Calculated properties

a-InGaZnO (In:Ga:Zn = 5:1:6), Zn atom (bonded to 5 O; 2.94 Å from the defect) at an O vacancy (charge 0; the missing O was bonded to 4 Zn; nearest metals Zn at 1.5 Å, Zn at 1.6 Å, Zn at 1.7 Å, Zn at 2.9 Å and Zn at 3.2 Å) | HSE06 on r2SCAN geometries (remark: such values missed their lab check; a learned potential made the glass; the sign means little, as η is near 1) | C_Q (e²qQ/h) of ⁶⁷Zn -25.0 MHz
4H-SiC [P6₃mc, #186], Al at the C position, on the hexagonal site of C, net spin 1 μB at charge 0 and 0 μB at charge -1, in a metastable form at charge -1 | DFT-HSE06 (remark: the same atoms are lower as another defect; such energies were too low in their lab check) | vertical emission energy for radiative electron capture at charge state 0 0.93 eV | E_opt (vertical), electron photoionization to the conduction band from charge -1 1.65 eV | vertical optical emission energy, defect to valence band, charge -1 before capture 1.49 eV | vertical absorption energy for exciting a valence band electron to the defect at charge 0 2.21 eV
AlAs [F-43m, #216], Be on Al's site at the Al core of the perfect 60° dislocation, Burgers vector 1/2⟨110⟩, line along ⟨110⟩, glide plane (111), core structure: glide set, with a 5/7 ring and a single period, one defect per 16.1 Å of line | DFT-r2SCAN (remark: this method missed its lab check in Si; includes the potential of a charged line, which depends on the cell) | Eb to the dislocation (q = -1, Eb > 0 attractive) 0.51 eV
Ni₂Al₃ [P-3m1, #164], O in an interstitial position, having pushed one Ni off its site | RPBE (remark: not checked against measurements; a lower pair with a displaced host atom isn't counted) | formation energy relative to the most stable O site in the extreme Ni-rich limit, where a native defect has zero formation energy 0.00 eV | formation energy relative to the most stable O site in the extreme Al-rich limit, where a native defect has zero formation energy 0.68 eV | formation energy relative to the most stable O site, at the midpoint of the chemical potential range 0.23 eV
hydroxylated monoclinic HfO2(-111), with 2.3 terminal OH and 2.3 bridging OH per nm², band of the bend of OH bonded to two Hf (the lower in wavenumber of 2 such; 2 modes per cell) at the reacting site before the step O-H* + Si2Cl6 → O-Si(SiCl3)Cl2* + HCl (SiCl3 = trichlorosilyl), 1.3 nm² cell | DFT-PBEsol (remark: such values missed their lab check in r2SCAN+rVV10) | harmonic band position averaged over modes with intensities as weights 1015 cm⁻¹
the gas-phase ligand exchange SnH2(CH3)2 + SiH4 → SnH3(CH3) + SiH3CH3 | ωB97X-D3(BJ) | entropy change of the reaction at 298 K and 1 bar 4.6 J/(mol K) | ΔZPE of reaction 0.9 kJ/mol
clean Mo(110), ordered monolayer of the carboxylic acid C7H5F9O2 (R-COOH → RCOO* + ½ H2, R = 1H,1H,2H,2H-perfluorohexyl) | r2SCAN+rVV10 on rev-vdW-DF2 geometries (remark: not checked against measurements; a small difference, which magnifies errors; at one density or more, a carboxylate has bent over, and binds through its carbon too) | energy change per molecule added on taking the packing density from 2.38 to 2.86 per nm² (negative if energy is released) -2.6 eV | energy change per molecule added on taking the packing density from 2.86 to 3.58 per nm² (negative if energy is released) -3.4 eV
ZrN [Fm-3m, #225], Bi at the N position, rich limits set by the pure elements or spontaneous vacancies, ignoring other compounds | optB86b-vdW on r2SCAN geometries (remark: not checked against measurements) | dissolution energy of Bi from bulk Bi (Zr-rich) 7.78 eV | dissolution energy of Bi from bulk Bi (N-rich) 10.60 eV